one N atom replacing one O atom in a-InGaZnO4, at an O site originally bonded to Ga at 1.89 Å, Zn at 2.02 Å, In at 2.18 Å | HSE (remark: a learned potential made the glass; not checked against measurements, and a related check on crystals missed; a single hole may be bound too weakly; one site in one model) | effective correlation energy U_eff: 0.44 eV
C vacancy near the SiO2/4H-SiC interface, with SiO2 on both polar faces, 3.1 Å into the 4H-SiC from interface 2, the C face, (000-1), of 4H-SiC against SiO2, at a site bonded to 4 Si | r²SCAN (remark: one site in one model; the carrier is trapped on other atoms nearby; the same calculation in HSE06 missed its lab check) | effective correlation energy U for defect charge q = +1: 0.10 eV | effective correlation energy U for defect charge q = 0: 1.17 eV | effective correlation energy U for defect charge q = -1: 0.31 eV